DFT results

amorphous SiO2 with 4.1 OH per nm², reaction [C6H5O3P]H* + Ru(EtCp)2 → [C6H5O3P]Ru(EtCp)* + EtCpH (Ru(EtCp)2 = bis(ethylcyclopentadienyl)ruthenium) at a full inhibitor layer of phenylphosphonic acid (bound by PhPO3H2 + OH* → PC6H6O3* + H2O; 3.4 per nm²), less one molecule per cell,, 1.45 nm² cell by r²SCAN+rVV10 (remark: an unconfirmed saddle; one patch of a glass that a learned potential made; the slab has a lower form) → partial charge of the reacting H atom at the transition state from Bader analysis 0.49 e, partial charge of the reacting Ru atom at the transition state from Bader analysis 0.80 e, partial charge of the reacting C atom at the transition state from Bader analysis -0.20 e
bare W(110), tetrakis(dimethylamido)molybdenum adsorbed on a full inhibitor layer of butanethiol (bound by BuSH → C4H9S* + ½ H2; 6.1 per nm²), less one molecule per cell,, 1.48 nm² cell by transition-state theory on optB88-vdW//r²SCAN+rVV10 (remark: not checked against measurements; the reference layer relaxed to a lower form; with estimated vibrations) → log10[k_des,mol (s⁻¹)] at 150 °C 10.5, log10[k_des,mol (s⁻¹)] at 250 °C 12.1
amorphous HfO₂ surface bearing 6.7 OH groups per nm², reaction C5H9O2* + H2O → tBuCOOH + OH* at a full inhibitor layer of pivalic acid (bound by tBuCOOH + OH* → C5H9O2* + H2O; 3.3 per nm²), surface cell area 1.19 nm² by rev-vdW-DF2//r²SCAN+rVV10 (remark: r2SCAN+rVV10 missed its lab check on layers' densities and losses; a higher saddle may lie on the way; includes a rearrangement of the surface; one patch of a glass that a learned potential made) → E_a from the adsorbed state 1.01 eV
bare Ru(0001) surface, bis(ethylcyclopentadienyl)ruthenium adsorbed on a full inhibitor layer of 1-hexene (bound by BuCHCH2 → C6H11* + ½ H2; 4.4 per nm²), surface cell area 1.57 nm² by r²SCAN+rVV10 (remark: not checked against measurements) → energy change on adsorption of the intact molecule (negative if bound) -0.80 eV